Calculated properties

Q: What does PBEsol on HSE06 geometries give for Mg on C's site next to Sn on C's site in C [Fd-3m] (charge +2, spin 1, about C3v symmetry, nucleus: C with 4 C at 1.52 to 1.55 Å, 2.37 Å from the atom with the most spin, mean of 6 alike) (remark: probably depends on the cell's size)?
A: The isotropic ¹³C hyperfine coupling a is 3.27 MHz, the axial ¹³C hyperfine coupling b (A∥ = a + 2b) is 1.51 MHz and the net spin on the atom (in its Voronoi cell) is 0.021 electrons.

Q: What does DFT-r2SCAN give for a Ga atom (neighbours O at 1.87, 1.88 and 1.93 Å; nearest metal Zn at 2.83 Å; 1.86 Å from the defect) with the most spin in its sphere at an O vacancy (charge +1; the missing O was bonded to 2 Ga and 1 Zn; nearest metals Ga at 1.9 Å, Zn at 2.2 Å, Ga at 2.7 Å, Ga at 3.1 Å and Ga at 3.3 Å) in non-crystalline Ga-Zn oxide of metal composition Ga:Zn = 2:1 (remark: a learned potential made the glass; this form is never the stable one in HSE06)?
A: The net s spin on the atom (in its PAW sphere) is 0.145 electrons, the net p spin on the atom (in its PAW sphere) is 0.107 electrons and the net d spin on the atom (in its PAW sphere) is 0.003 electrons.

Task: estimate the HSE06 on r2SCAN+rVV10 geometries result for vacancy-compensated Zn-doped Pca2₁ Hf0.5Zr0.5O2, Zn on 3.12% of cation sites and vacancies on 1.56% of O sites ((001) film, 0% biaxial strain, Zr16Hf15ZnO63 SQS cell, homogeneous polarization switching via Pbcm with O crossing the cation planes).
Answer: calculated band gap (at the transition state) 4.9 eV

Q: What does DFT (LDA) give for the polar Pca2₁ phase of HfO2 with 12.5 cat.% Ti ((111) thin film, in-plane biaxial strain +2%, one Hf28Ti4O64 quasirandom supercell, homogeneous ferroelectric switching along the polar/spacer layer-exchange path) (remark: the same calculation in r2SCAN+rVV10 missed its lab check; real films switch at far lower fields)?
A: The intrinsic coercive field from the path's steepest slope (forward) is 12.8 MV/cm and the intrinsic coercive field from the path's steepest slope (backward) is 12.5 MV/cm.

Q: What does ωB97M-V/C-PCM//B3LYP-D4 give for the aqueous cleavage of the Si-Ge bond of Si(GeH3)(OH)F-GeH3 (a cluster model of SiGe) by water (3 further explicit waters, in pure water, associative path) (remark: this method missed its lab check; ωB97M-V's barriers for Ge and SiGe are far above those from measured etch rates)?
A: The Gibbs energy barrier at 25 °C (largest rise from the reactants or any minimum reached first) is 78.4 kJ/mol and the log10 of the Eyring rate per bond in s⁻¹ (25 °C, in pure water) is -0.9.

Q: What does r2SCAN+rVV10 give for the band of the C-C stretch of CH bonded to two C (mixed with the bend of CH bonded to two C; the 2nd highest in wavenumber of 3 such; one mode per cell) at the reacting site after the step O-H* + SiPh(OMe)3 → O-SiPh(OMe)2* + MeOH on hydroxylated alpha-Al2O3 (0001) carrying 15.3 × 10¹⁴ bridging OH/cm² (slab model with a cell area of 1.4 nm²) (remark: the product may have lower forms)?
A: The mean length of the stretching bonds is 1.399 Å, the Cartesian force constant between the bond's two atoms (along the bond) is 30.7 eV/Å² and the share of the named motion in the band is 80 %.

Task: estimate the r2SCAN+rVV10 result for vacancy-compensated Ca-doped Pca2₁ Hf0.5Zr0.5O2, Ca on 6.25% of cation sites and vacancies on 3.12% of O sites ((001) thin film, in-plane biaxial strain +2%, one Hf15Zr15Ca2O62 quasirandom supercell, homogeneous ferroelectric switching along the polar/spacer layer-exchange path) (remark: this method missed its lab check; real films switch at far lower fields).
Answer: intrinsic coercive field from the path's steepest slope (forward) 10.2 MV/cm and intrinsic coercive field from the path's steepest slope (backward) 9.8 MV/cm

Q: What does r2SCAN+rVV10 give for I/Al(110) with 6.7 I atoms nm⁻² adsorbed on the originally clean surface (in-plane supercell area: 0.90 nm2)?
A: The mean Bader charge after the modification (surface Al bonded to 1 I of the added atoms) is 0.39 e.